Relaxed structures from a DFT study of Sb on As's site at the As core of the 30° Shockley partial in GaAs (F-43m)

They can include metastable forms and reference structures, such as a clean host or a free molecule. Learned potentials proposed many of the starting structures, and made any amorphous part.

The defect in the dipole's cell (As287Ga288Sb, charge +2), relaxed in r2SCAN:
576
Lattice="21.4436 -19.6645 0.9696 20.3312 19.6645 -0.8532 0 0 16.0337" pbc="T T T"
As 12.493 9.412 -0.361
Ga 28.723 10.22 -0.288
As 17.197 6.138 -0.185
As 24.151 6.122 -0.153
Ga 19.516 6.943 -0.154
Ga 26.458 6.934 -0.205
As 19.487 9.398 -0.168
As 26.425 9.386 -0.212
Ga 14.828 10.216 -0.236
Ga 21.803 10.208 -0.163
As 14.853 12.678 -0.208
Ga 24.113 13.479 -0.156
As 21.915 2.853 -0.071
Ga 17.265 3.685 -0.119
Ga 24.221 3.669 -0.096
As 21.803 12.665 -0.128
Ga 17.183 13.487 -0.138
As 24.138 15.936 -0.079
Ga 15.231 0.416 0.04
Ga 22.031 0.4 0.047
As 17.249 15.946 -0.049
Ga 19.578 16.778 -0.026
As 12.986 -0.447 0.116
Ga 26.864 -2.86 0.24
Ga 12.982 -2.914 0.29
As 29.295 -6.936 0.403
As 31.642 -3.588 0.397
Ga 10.735 -6.32 0.458
Ga 31.623 -6.07 0.496
As 10.754 -3.914 0.461
As 8.391 -7.011 0.593
Ga 6.102 -2.892 0.722
Ga 33.995 -2.813 0.86
As 6.127 -0.411 0.853
Ga 3.886 0.446 0.953
As 41.218 -0.422 1.099
Ga 38.929 0.413 1.165
As 4.213 2.888 1.202
As 34.162 -0.371 1.289
Ga 6.572 3.702 1.26
As 6.633 6.157 1.366
Ga 34.49 3.745 1.507
As 34.53 6.185 1.542
Ga 8.982 6.933 1.557
Ga 11.327 10.254 1.618
As 11.457 2.853 1.686
As 32.192 2.989 1.68
As 13.7 6.155 1.721
Ga 29.91 6.994 1.674
As 29.892 9.432 1.694
Sb 9.58 -0.598 1.816
Ga 13.768 3.707 1.799
As 27.623 6.132 1.791
Ga 16.026 6.958 1.805
As 16.003 9.413 1.782
As 22.955 9.385 1.838
Ga 18.326 10.218 1.833
Ga 25.264 10.19 1.801
As 25.248 12.639 1.831
As 18.435 2.859 1.911
As 25.385 2.855 1.913
Ga 20.747 3.67 1.921
Ga 27.683 3.677 1.853
As 20.677 6.124 1.86
Ga 22.989 6.932 1.851
As 18.338 12.676 1.87
Ga 20.657 13.49 1.886
As 23.223 -0.419 2.05
As 30.044 -0.413 1.956
Ga 25.524 0.401 2.012
As 20.707 15.948 1.973
Ga 23.022 16.779 1.951
As 16.283 -0.413 2.11
Ga 18.581 0.409 2.069
Ga 11.901 0.467 2.085
As 18.728 -16.788 2.211
Ga 21.038 -15.954 2.174
As 21.046 -3.683 2.192
Ga 16.412 -2.867 2.216
Ga 23.36 -2.871 2.195
As 21.108 -13.499 2.255
Ga 16.5 -12.669 2.315
Ga 23.428 -12.68 2.263
As 16.505 -10.219 2.339
As 23.452 -10.224 2.292
Ga 18.814 -9.405 2.294
Ga 25.776 -9.41 2.335
As 18.792 -6.951 2.276
As 25.769 -6.954 2.309
Ga 21.105 -6.137 2.26
As 14.119 -3.704 2.303
As 28.053 -3.68 2.287
Ga 30.373 -2.825 2.324
Ga 14.157 -6.161 2.352
Ga 28.095 -6.136 2.381
Ga 9.55 -3.13 2.437
Ga 32.168 0.65 2.387
As 30.449 -10.256 2.485
Ga 11.879 -9.447 2.467
As 11.863 -7.005 2.492
As 32.792 -6.934 2.536
Ga 7.218 -6.227 2.615
As 7.226 -3.79 2.673
Ga 35.131 -6.152 2.755
As 35.188 -3.693 2.844
Ga 7.374 0.48 2.807
Ga 37.541 -2.892 2.931
As 2.827 -0.419 2.972
Ga 0.544 0.423 3.036
As 37.787 -0.438 3.151
Ga 35.502 0.364 3.257
As 7.766 2.873 3.272
As 35.617 2.852 3.466
Ga 10.166 3.588 3.611
As 10.16 6.075 3.595
Ga 33.382 6.985 3.565
As 12.492 9.409 3.65
Ga 31.087 3.844 3.693
As 31.053 6.258 3.683
Ga 12.49 6.934 3.7
Ga 28.737 10.218 3.72
As 14.936 2.859 3.847
As 28.844 2.857 3.846
As 17.192 6.13 3.825
Ga 26.465 6.945 3.801
As 19.488 9.397 3.84
As 26.431 9.396 3.795
Ga 14.824 10.22 3.775
Ga 21.804 10.209 3.846
As 14.844 12.685 3.804
As 21.919 2.854 3.935
Ga 17.259 3.675 3.897
Ga 24.222 3.67 3.911
As 24.159 6.124 3.853
Ga 19.512 6.94 3.857
As 21.811 12.668 3.88
Ga 17.174 13.488 3.876
Ga 24.125 13.484 3.853
As 24.172 15.946 3.927
Ga 22.066 0.402 4.044
Ga 28.917 0.376 3.982
As 17.231 15.946 3.972
Ga 19.557 16.776 3.988
As 19.771 -0.416 4.064
As 26.63 -0.423 4.06
Ga 15.093 0.413 4.101
As 22.18 -16.78 4.174
Ga 17.576 -15.963 4.23
Ga 24.509 -15.946 4.183
As 17.58 -3.689 4.218
As 24.534 -3.69 4.222
Ga 19.883 -2.869 4.187
As 12.778 -0.428 4.213
As 17.642 -13.504 4.304
As 24.584 -13.492 4.271
Ga 19.952 -12.681 4.267
Ga 26.916 -12.677 4.333
As 19.969 -10.224 4.296
Ga 22.286 -9.408 4.293
As 15.33 -6.964 4.341
As 22.269 -6.953 4.274
Ga 17.634 -6.142 4.281
Ga 24.59 -6.144 4.298
Ga 12.949 -2.885 4.296
Ga 26.853 -2.868 4.257
As 13.053 -10.245 4.44
As 26.951 -10.217 4.353
Ga 15.352 -9.414 4.354
As 29.299 -6.932 4.411
As 31.659 -3.585 4.401
Ga 29.286 -9.405 4.462
Ga 10.683 -6.17 4.498
Ga 31.629 -6.069 4.502
As 10.656 -3.7 4.521
As 8.385 -7 4.603
Ga 6.161 -2.91 4.721
As 6.365 -0.439 4.85
Ga 34.036 -2.85 4.854
Ga 32.252 0.646 4.87
Ga 4.057 0.424 4.955
As 41.148 -0.422 5.129
Ga 38.86 0.416 5.208
As 4.238 2.881 5.206
As 34.377 -0.437 5.285
Ga 6.582 3.706 5.272
As 6.64 6.159 5.375
Ga 34.51 3.749 5.485
As 32.229 2.97 5.644
As 34.538 6.188 5.55
Ga 8.986 6.936 5.56
Ga 11.327 10.257 5.626
As 11.384 2.788 5.713
As 13.675 6.115 5.734
Ga 29.905 7 5.714
As 29.892 9.436 5.716
Ga 13.725 3.652 5.814
Ga 27.674 3.681 5.832
As 27.618 6.136 5.8
Ga 16.007 6.936 5.812
As 15.994 9.396 5.788
As 22.959 9.389 5.846
Ga 18.32 10.207 5.841
Ga 25.269 10.196 5.811
As 25.255 12.647 5.845
As 18.443 2.859 5.918
As 25.378 2.854 5.922
Ga 20.753 3.672 5.929
As 20.682 6.126 5.867
Ga 22.994 6.935 5.856
As 18.338 12.666 5.874
Ga 20.657 13.485 5.891
Ga 23.026 16.781 5.948
As 30.243 -0.356 5.952
Ga 18.611 0.41 6.048
As 20.712 15.944 5.971
As 16.324 -0.421 6.072
As 23.196 -0.422 6.077
Ga 25.487 0.4 6.05
As 18.714 -16.786 6.225
Ga 21.029 -15.951 6.186
As 21.043 -3.685 6.206
Ga 16.417 -2.875 6.213
Ga 23.355 -2.873 6.207
As 21.103 -13.497 6.265
Ga 16.506 -12.667 6.321
Ga 23.423 -12.672 6.274
As 23.453 -10.217 6.301
Ga 18.816 -9.404 6.305
Ga 25.779 -9.403 6.346
As 18.791 -6.951 6.29
As 25.778 -6.945 6.317
Ga 14.166 -6.164 6.348
Ga 21.104 -6.139 6.272
As 14.124 -3.71 6.285
As 28.077 -3.66 6.292
Ga 30.402 -2.789 6.322
Ga 11.631 0.389 6.269
As 16.508 -10.217 6.351
Ga 11.882 -9.458 6.448
As 11.874 -7.02 6.446
Ga 28.107 -6.122 6.387
As 30.45 -10.255 6.492
As 32.788 -6.932 6.547
Ga 7.228 -6.216 6.631
Ga 9.522 -3.014 6.624
As 7.222 -3.774 6.715
Ga 35.126 -6.15 6.775
As 35.173 -3.69 6.88
As 2.85 -0.415 6.925
Ga 37.52 -2.88 6.953
Ga 0.566 0.426 7
Ga 7.346 0.443 6.953
As 9.514 -0.615 7.245
As 37.702 -0.419 7.206
Ga 35.405 0.439 7.344
As 7.753 2.862 7.287
As 35.599 2.897 7.486
Ga 10.146 3.608 7.63
As 10.153 6.086 7.606
Ga 33.376 6.986 7.573
Ga 31.089 3.725 7.68
As 31.073 6.176 7.682
Ga 12.487 6.934 7.708
As 12.492 9.408 7.656
Ga 28.724 10.222 7.73
As 28.816 2.881 7.844
As 17.194 6.134 7.832
Ga 26.459 6.936 7.812
As 19.486 9.397 7.849
As 26.426 9.388 7.805
Ga 14.826 10.214 7.782
As 14.852 12.676 7.81
Ga 29.003 0.437 7.916
As 14.948 2.853 7.851
As 21.917 2.853 7.947
Ga 17.262 3.682 7.899
Ga 24.222 3.67 7.921
As 24.152 6.123 7.864
Ga 19.514 6.942 7.863
Ga 21.802 10.207 7.854
As 21.803 12.664 7.889
Ga 17.181 13.486 7.879
Ga 24.113 13.478 7.862
As 24.135 15.934 7.938
As 26.703 -0.411 8.036
As 17.247 15.944 7.968
Ga 19.575 16.777 7.992
As 19.736 -0.415 8.086
Ga 15.217 0.415 8.07
Ga 22.036 0.4 8.066
As 22.186 -16.779 8.175
Ga 17.575 -15.958 8.246
Ga 24.515 -15.948 8.184
As 17.567 -3.686 8.23
As 24.544 -3.683 8.228
Ga 19.872 -2.868 8.197
As 12.971 -0.457 8.155
As 17.641 -13.501 8.316
As 24.586 -13.493 8.273
Ga 19.951 -12.68 8.278
Ga 26.919 -12.682 8.342
As 19.972 -10.223 8.305
Ga 22.289 -9.406 8.303
As 22.275 -6.951 8.282
Ga 17.625 -6.141 8.293
Ga 24.596 -6.138 8.305
Ga 12.989 -2.919 8.303
Ga 26.865 -2.86 8.257
As 26.95 -10.221 8.363
Ga 15.342 -9.414 8.363
As 15.318 -6.961 8.354
As 29.295 -6.935 8.42
As 31.641 -3.588 8.414
As 13.035 -10.231 8.452
Ga 29.285 -9.408 8.47
Ga 10.731 -6.309 8.486
Ga 31.622 -6.07 8.514
As 10.759 -3.899 8.491
As 8.392 -7.008 8.611
Ga 6.099 -2.899 8.736
Ga 33.994 -2.813 8.877
As 6.136 -0.424 8.878
Ga 3.898 0.449 8.985
As 41.211 -0.422 9.119
Ga 38.924 0.413 9.184
As 4.217 2.89 9.221
As 34.161 -0.371 9.306
Ga 6.58 3.692 9.286
As 6.635 6.149 9.389
Ga 34.49 3.743 9.524
As 34.531 6.182 9.559
Ga 8.981 6.933 9.575
Ga 11.326 10.253 9.635
As 11.426 2.811 9.697
As 32.192 2.988 9.697
As 13.688 6.132 9.737
Ga 29.911 6.994 9.691
As 29.893 9.433 9.712
As 9.58 -0.623 9.777
Ga 13.743 3.675 9.814
As 27.624 6.133 9.808
Ga 16.015 6.945 9.821
As 15.998 9.403 9.799
Ga 25.27 10.201 9.818
As 25.262 12.654 9.848
As 18.435 2.859 9.927
As 25.386 2.855 9.93
Ga 20.747 3.672 9.938
Ga 27.684 3.677 9.87
As 20.679 6.126 9.876
Ga 22.992 6.936 9.868
As 22.96 9.391 9.855
Ga 18.322 10.212 9.85
As 18.337 12.671 9.886
Ga 20.655 13.487 9.903
As 30.044 -0.413 9.974
Ga 25.527 0.402 10.029
As 20.706 15.945 9.989
Ga 23.021 16.776 9.969
As 16.284 -0.415 10.127
As 23.227 -0.419 10.068
Ga 11.765 0.397 10.085
Ga 18.581 0.409 10.086
As 18.726 -16.788 10.229
Ga 21.037 -15.953 10.193
As 21.048 -3.684 10.21
Ga 16.413 -2.869 10.233
Ga 23.361 -2.871 10.212
As 21.107 -13.499 10.273
Ga 16.501 -12.67 10.332
Ga 23.427 -12.679 10.282
As 23.451 -10.223 10.311
Ga 18.815 -9.405 10.311
As 18.794 -6.952 10.294
As 25.769 -6.953 10.327
Ga 21.106 -6.138 10.277
As 14.12 -3.706 10.321
As 28.053 -3.68 10.304
Ga 30.373 -2.825 10.341
As 16.507 -10.22 10.356
Ga 25.776 -9.409 10.355
Ga 14.16 -6.161 10.369
Ga 28.095 -6.136 10.398
Ga 9.557 -3.012 10.421
Ga 32.168 0.649 10.404
As 30.448 -10.256 10.502
Ga 11.88 -9.448 10.484
As 11.867 -7.006 10.508
As 32.791 -6.935 10.553
Ga 7.234 -6.201 10.63
As 7.249 -3.755 10.685
Ga 35.131 -6.153 10.772
Ga 7.489 0.417 10.764
As 35.187 -3.693 10.861
Ga 37.539 -2.893 10.949
As 2.82 -0.422 10.988
Ga 0.539 0.425 11.052
As 37.783 -0.438 11.168
Ga 35.499 0.364 11.275
As 7.795 2.83 11.278
As 35.616 2.852 11.484
Ga 10.171 3.592 11.623
As 10.163 6.076 11.61
Ga 33.383 6.983 11.581
Ga 31.087 3.844 11.71
As 31.053 6.258 11.7
Ga 12.492 6.932 11.716
As 12.492 9.407 11.665
Ga 28.737 10.223 11.736
As 17.189 6.128 11.841
Ga 26.466 6.947 11.817
As 26.432 9.399 11.812
Ga 14.823 10.219 11.791
As 14.843 12.683 11.82
As 14.93 2.856 11.861
As 28.844 2.857 11.863
Ga 17.255 3.673 11.911
Ga 24.223 3.671 11.927
As 24.16 6.126 11.87
Ga 19.511 6.939 11.873
As 19.488 9.396 11.856
Ga 21.805 10.21 11.862
As 21.814 12.669 11.896
Ga 17.174 13.487 11.892
Ga 24.128 13.487 11.868
As 24.177 15.948 11.942
Ga 28.917 0.377 11.999
As 21.92 2.855 11.951
As 17.231 15.946 11.988
Ga 19.557 16.775 12.005
As 19.774 -0.416 12.079
As 26.631 -0.423 12.077
Ga 15.066 0.411 12.098
Ga 22.068 0.403 12.06
As 22.181 -16.779 12.192
Ga 17.574 -15.962 12.247
Ga 24.511 -15.947 12.201
As 17.58 -3.689 12.235
As 24.534 -3.689 12.24
Ga 19.883 -2.869 12.204
As 12.746 -0.437 12.199
As 17.641 -13.504 12.322
As 24.584 -13.493 12.289
Ga 19.951 -12.68 12.284
As 19.968 -10.224 12.314
Ga 22.285 -9.408 12.31
As 22.269 -6.953 12.291
Ga 17.635 -6.143 12.298
Ga 24.59 -6.143 12.316
Ga 12.943 -2.888 12.313
Ga 26.853 -2.868 12.274
Ga 26.918 -12.681 12.352
As 26.951 -10.22 12.371
Ga 15.352 -9.413 12.371
As 15.331 -6.964 12.359
As 29.299 -6.933 12.428
As 31.658 -3.586 12.418
As 13.055 -10.248 12.455
Ga 29.286 -9.406 12.479
Ga 10.676 -6.153 12.497
Ga 31.628 -6.069 12.519
As 10.643 -3.677 12.505
As 8.384 -6.993 12.619
Ga 6.165 -2.899 12.736
As 6.391 -0.433 12.826
Ga 34.035 -2.85 12.871
Ga 4.073 0.423 12.948
Ga 32.251 0.646 12.887
As 41.144 -0.423 13.144
Ga 38.857 0.416 13.224
As 4.246 2.878 13.22
As 34.376 -0.437 13.303
Ga 6.599 3.679 13.281
As 6.647 6.141 13.385
Ga 34.51 3.75 13.503
As 34.538 6.189 13.568
Ga 8.987 6.932 13.576
Ga 11.327 10.256 13.642
As 11.393 2.796 13.724
As 32.228 2.97 13.661
As 13.679 6.119 13.75
Ga 29.905 7.002 13.729
As 29.891 9.438 13.73
Ga 13.729 3.657 13.831
Ga 27.674 3.681 13.848
As 27.618 6.136 13.816
Ga 16.009 6.939 13.829
As 15.996 9.398 13.804
Ga 25.269 10.197 13.827
As 18.442 2.86 13.932
As 25.378 2.855 13.938
Ga 20.752 3.673 13.944
As 20.682 6.126 13.883
Ga 22.994 6.935 13.873
As 22.959 9.389 13.863
Ga 18.322 10.208 13.857
As 25.256 12.649 13.862
As 18.339 12.667 13.89
Ga 20.658 13.486 13.906
As 30.243 -0.356 13.97
As 20.714 15.945 13.987
Ga 23.029 16.781 13.962
As 16.317 -0.419 14.068
As 23.196 -0.421 14.094
Ga 18.605 0.41 14.055
Ga 25.487 0.4 14.067
As 18.713 -16.786 14.241
Ga 21.028 -15.951 14.202
As 21.043 -3.685 14.224
Ga 16.412 -2.872 14.227
Ga 23.355 -2.872 14.224
As 21.103 -13.497 14.282
Ga 16.506 -12.666 14.339
Ga 23.423 -12.672 14.29
As 23.452 -10.217 14.318
Ga 18.815 -9.403 14.323
As 18.791 -6.95 14.308
As 25.777 -6.944 14.334
Ga 21.103 -6.139 14.29
As 14.117 -3.707 14.303
As 28.077 -3.66 14.309
Ga 30.402 -2.789 14.34
Ga 11.635 0.394 14.255
As 16.507 -10.217 14.369
Ga 25.779 -9.403 14.362
As 11.87 -7.016 14.446
Ga 14.163 -6.162 14.363
Ga 28.107 -6.122 14.404
As 30.451 -10.257 14.508
Ga 11.881 -9.455 14.457
As 32.788 -6.933 14.563
Ga 7.227 -6.211 14.649
Ga 9.525 -3.016 14.619
As 7.223 -3.768 14.731
Ga 35.126 -6.15 14.791
As 35.173 -3.69 14.897
As 2.854 -0.415 14.922
Ga 7.346 0.439 14.943
Ga 37.52 -2.88 14.969
Ga 0.569 0.426 15.007
As 9.523 -0.612 15.159
As 37.702 -0.419 15.224
As 7.762 2.855 15.31
Ga 35.405 0.439 15.362
As 35.598 2.897 15.503
Ga 10.157 3.609 15.644
As 10.157 6.087 15.623
Ga 33.374 6.99 15.588
Ga 31.088 3.726 15.697
As 31.072 6.178 15.699
Ga 12.491 6.939 15.724
Ga 29.002 0.437 15.934
As 14.953 2.858 15.868
As 28.816 2.882 15.861
As 19.729 -0.414 16.099
As 26.702 -0.411 16.053
As 22.188 -16.78 16.189
Ga 24.517 -15.949 16.196
As 17.563 -3.684 16.245
As 24.544 -3.682 16.245
Ga 19.869 -2.867 16.213
Ga 17.575 -15.958 16.263
As 17.641 -13.501 16.333
As 24.587 -13.495 16.287
Ga 19.951 -12.68 16.295
Ga 26.921 -12.686 16.349
As 19.972 -10.223 16.322
Ga 22.288 -9.406 16.32
As 22.275 -6.951 16.299
Ga 17.622 -6.139 16.309
Ga 24.596 -6.138 16.322
As 26.951 -10.224 16.375
Ga 15.34 -9.412 16.38
As 15.315 -6.959 16.37
As 13.032 -10.226 16.466
Ga 29.285 -9.41 16.485
